Simulation summary

With DFT (r2SCAN), we obtain for triclinic NaLa(SO₄)₂ (P-1) a Bader volume averaged over Na sites of 8.8 Å3, a Bader volume averaged over La sites of 17.5 Å3, a Bader volume averaged over S sites of 3.4 Å3 and a Bader volume averaged over O sites of 14.7 Å3.
With r2SCAN+U, we obtain for tetragonal K₂VO(P₂O₇) (P4bm) a Bader volume averaged over K sites of 19.4 Å3, a Bader volume averaged over V sites of 8.2 Å3, a Bader volume averaged over P sites of 3.0 Å3 and a Bader volume averaged over O sites of 16.6 Å3.
With DFT (r2SCAN), we obtain for tetragonal Mg₂Rh₅B₂As (P4/mbm) a Bader volume averaged over Mg sites of 5.3 Å3, a Bader volume averaged over Rh sites of 17.6 Å3, a Bader volume averaged over B sites of 7.5 Å3 and a Bader volume averaged over As sites of 14.6 Å3.
With r2SCAN+rVV10, we obtain for monoclinic Rb₂Cu₂CrTe₄ (C2/m) a Bader volume averaged over Rb sites of 27.8 Å3, a Bader volume averaged over Cu sites of 14.9 Å3, a Bader volume averaged over Cr sites of 12.5 Å3 and a Bader volume averaged over Te sites of 38.5 Å3.
With r2SCAN+rVV10, we obtain for triclinic C₁₄H₁₆AuS₆ (P-1) a Bader volume averaged over Au sites of 20.6 Å3, a Bader volume averaged over C sites of 9.4 Å3, a Bader volume averaged over H sites of 6.6 Å3 and a Bader volume averaged over S sites of 25.8 Å3.
Calculations on Y2CoAl4Ge2 (I4/mmm) with DFT (r2SCAN) yield a Bader volume averaged over Y sites of 16.3 Å3, a Bader volume averaged over Co sites of 32.3 Å3, a Bader volume averaged over Al sites of 9.3 Å3 and a Bader volume averaged over Ge sites of 31.1 Å3.
With r2SCAN+rVV10, we obtain for trigonal Y₂CBr₂ (P-3m1) a Bader volume averaged over Y sites of 14.4 Å3, a Bader volume averaged over C sites of 21.5 Å3 and a Bader volume averaged over Br sites of 34.0 Å3.
Calculations on LaCuAl (C2/m) with DFT (r2SCAN) yield a Bader volume averaged over La sites of 24.3 Å3, a Bader volume averaged over Cu sites of 21.7 Å3 and a Bader volume averaged over Al sites of 19.9 Å3.